First-principles data

crystal  symmetry  case  theory  distance between Ag and its nearest neighbor As in the 0 charge state [Å]  displacement of Ag from the lattice site in charge state 0 [Å]  distance between Ag and its nearest neighbor As in the -1 charge state [Å]  displacement of Ag from the lattice site in charge state -1 [Å]
ordered Ga$_{0.875}$Al$_{0.125}$As  F-43m  Ag$_\text{Al}$, ordered phase of the alloy  DFT-HSE06  2.50  0.01  2.50  0.01